1. (101) surface of α-cristobalite SiO2 with 4.9 Q³ silanols/nm², band of the O-H stretch of weakly hydrogen-bonded OH bonded to Si (the lower in wavenumber of 2 such; one mode per cell) at the reacting site before the step O-H* + Si(nPr)Cl3 → O-Si(nPr)Cl2* + HCl, cell covering 1.6 square nanometres: r2SCAN+rVV10 (remark: such values missed their lab check in r2SCAN+rVV10) harmonic frequency 3697 cm-1, harmonic frequency of the deuterated isotopologue (D replacing H) 2693 cm-1